Computed values

surface reaction cyclo[CCCH$_2$CHCCCH$_2$CH](a) → CCH$_2$CHCCCH$_2$CHC(a) on the Ir(111) facet by rev-vdW-DF2 (remark: this method missed its lab check) → activation barrier from the adsorbed reactant 1.26 eV
splitting of surface-bound CH$_3$CH into surface-bound CH$_3$C and one hydrogen adatom on the (001) face of beta-Mo$_2$N terminated by molybdenum and nitrogen by r²SCAN+rVV10//rev-vdW-DF2 (remark: the same calculation in rev-vdW-DF2 missed its lab check) → activation barrier from the adsorbed reactant 0.03 eV
HfCl$_4$(ads) → HfCl$_3$(ads) + Cl(ads) on HfN(100) with mixed Hf/N termination by rev-vdW-DF2 (remark: this method missed its lab check; the program warned about an electronic state) → activation barrier from the adsorbed reactant 1.22 eV, energy of the transition state relative to the gas-phase reactant -3.14 eV
CH$_3$CHCHC(ads) → CH$_2$CHCHC(ads) + H(ads) on NiAl(110) with mixed Al/Ni termination by RPBE//rev-vdW-DF2 → activation barrier from the adsorbed reactant 0.96 eV